- rhombohedral CoH6La [R-3m], -0.5% biaxial strain parallel to (0001): DFT-LDA (remark: without LO-TO splitting) highest zone-center phonon frequency 1955 cm-1
- HfZnCuAl [F-43m]: hybrid DFT (HSE06) formation energy -0.2 eV/atom
- hexagonal ordered In0.5Al0.5O [P63/mmc]: PET-OMAD-S (machine-learned potential) shear modulus (Hill average) 96.76 GPa, Young's modulus (Hill average) 241.8 GPa, elastic constant C11 311.4 GPa, elastic constant C12 112.3 GPa, elastic constant C13 43.11 GPa, elastic constant C33 429.6 GPa
- rhombohedral AsB7N6 [R3m]: DFT (r2SCAN) density 3.788 g/cm³, mean distance to the nearest neighbour 1.597 Å, lattice constant a 2.560 Å, lattice constant c 54.40 Å, mean distance from the As site to its 4 nearest neighbours 2.461 Å
- Li3SbO4 [P-43n]: DFT (PBEsol) formation energy -1.7 eV/atom
- trigonal Mg2O8P2Sr [P-3]: r2SCAN+D4 volume 14 Å³/atom
- double perovskite tricalcium tungstate, -1.2% biaxial strain parallel to (100): hybrid DFT (HSE06) calculated smallest direct gap 4.985 eV, energy relative to the unstrained cell 2.900 meV/atom, mean in-plane stress, positive in tension -3.037 GPa
- tetragonal FeNiRh [I4mm]: DFT (PBEsol) elastic constant C12 107.9 GPa, elastic constant C13 171.8 GPa, elastic constant C33 277.9 GPa, elastic constant C44 141.6 GPa, largest spin moment on one atom 2.534 μB, Poisson's ratio (Hill average) 0.297
- tetragonal Cd4SSeTe2 [I-42m]: DFT (r2SCAN) volume 31 Å³/atom
- cubic F6LaSc [Fm-3m]: SevenNet-l3i5 (machine-learned potential) formation energy -4.1 eV/atom
- SnIn4Te7 [P-3m1]: rVV10 volume 33 Å³/atom
- trigonal As2GdLi3 [P-3m1]: PET-OMat-S (machine-learned potential) volume 18 Å³/atom
- tetragonal SnTe4Zn3 [I-42m]: DFT (r2SCAN) (remark: without LO-TO splitting) highest zone-center phonon frequency 178 cm-1
- rhombohedral B2BaO6Pb [R-3]: DFT (PBEsol) elastic constant C13 69.68 GPa, elastic constant C33 101.2 GPa, elastic constant C44 31.22 GPa, Poisson's ratio (Hill average) 0.340, longitudinal speed of sound in a polycrystal 4.948 km/s, transverse speed of sound in a polycrystal 2.436 km/s
- 3R-copper gallium oxide, external pressure of 5 GPa: DFT (r2SCAN) static dielectric constant 10
- hexagonal Al3AuCa3Si2 [P-62m], in the Ca3NiAl3Si2 lattice: DFT (PBEsol) density of states within about 0.2 eV of the Fermi level 0.242 states/eV per atom
- orthorhombic IrPt [Pmma], in the CoPt lattice: DFT (PBEsol) (remark: without LO-TO splitting) highest zone-center phonon frequency 272 cm-1
- tetragonal CsLi2RbTe2 [P4mm]: hybrid DFT (HSE06) bulk modulus 17 GPa
- orthorhombic AlAsInSb [P2221]: GAM (remark: without LO-TO splitting) highest zone-center phonon frequency 307 cm-1
- Y4AsBiSb2 [Cmmm], -3.6% biaxial strain in the (001) plane: DFT (PBEsol) lowest optical phonon at the zone centre (negative if imaginary) 63.30 cm⁻¹
- trigonal Bi4GeSTe6 [P-3m1]: r2SCAN+rVV10 mean electron effective mass 0.26 m_e
- tetragonal CMgNi2Rh [P4/mmm]: DFT-LDA (remark: doubtful: it includes the strain energy of another functional's geometry) formation energy -0.2 eV/atom
- Zr2Al [P-62m]: DFT-LDA formation energy -0.2 eV/atom
- rhombohedral ordered PbS0.25Se0.75 [R3m]: DFT (r2SCAN) formation energy -0.5 eV/atom
- tetragonal Hg2P4SiSn [I-4]: PET-OMat-S (machine-learned potential) bulk modulus 62 GPa
- tetragonal Au2CdS4Si [I-42m]: DFT (r2SCAN) calculated band gap 0.5 eV
- orthorhombic Co2Si2Zr [Fmmm]: TM density of states within about 0.4 eV of the Fermi level 0.522 states/eV per atom
- Sr2CdSb2 [Cmc21], +1% uniaxial strain along [001], other dimensions held: DFT (r2SCAN) energy relative to the unstrained cell 0.396 meV/atom, uniaxial stress, positive in tension 0.374 GPa
- SrInN [P4/nmm]: MACE-MPA-0 (machine-learned potential) (remark: without LO-TO splitting) highest zone-center phonon frequency 545 cm-1
- rhombohedral AlLaPd2 [R-3m]: TM density of states within about 0.2 eV of the Fermi level 0.562 states/eV per atom, mean Fermi velocity 5.248 10⁵ m/s
- full-Heusler AlRu2Ta: DFT (PBEsol) Poisson's ratio (Hill average) 0.271, longitudinal speed of sound in a polycrystal 6.171 km/s, transverse speed of sound in a polycrystal 3.459 km/s, elastic Debye temperature 471.6 K
- Sr2STe [R-3m], on the lattice of Ca2STe: LC-ωPBE calculated smallest direct gap 7.419 eV